Calculated properties

[r²SCAN] B6MgSc2 (space group P6/mmm), (10-10)-oriented surface, slab thickness = 4.7 Å: average nearest-neighbor distance ⟨d_NN⟩ = 1.939 Å, separation of the film's two opposite outermost atomic planes = 3.289 Å, shortest interatomic distance d_min = 1.617 Å
[r²SCAN] SbSc2Te (space group P4/mmm), (110)-oriented surface, slab thickness = 11.6 Å: average nearest-neighbor distance ⟨d_NN⟩ = 2.884 Å, separation of the film's two opposite outermost atomic planes = 9.233 Å, shortest interatomic distance d_min = 2.795 Å
[HSE06+D3(BJ)] Pt5S4Se5Te (space group P3m1), neutral sulfur on the platinum site (S_Pt) (site 4 of 5), 45-atom host supercell: calculated widest gap in the density of states around E_F = 0.285 eV, calculated HOMO-LUMO gap = 0.285 eV
[r²SCAN] orthorhombic CuLa2O4, chlorine-on-oxygen substitution (Cl_O) (6-fold site), 1-in-16 replacement: energy of substitution = 2.9 eV
[LDA] CdMg2Se5Zn2 (space group Imm2): calculated widest gap in the density of states around E_F = 1.161 eV, calculated HOMO-LUMO gap = 1.161 eV
[r²SCAN] CoPtSe4, freestanding sheet: work function φ = 5.8 eV
[HSE] Ir2NiGe4, (001) film, about 11 Å thick (on the ordered crystal's own axes): calculated E_gap = 0.0 eV
[LDA] GeNiSiTi (space group Pmn21) (remark: doubtful: it includes the strain energy of another functional's geometry): ΔE_f = -0.5 eV/atom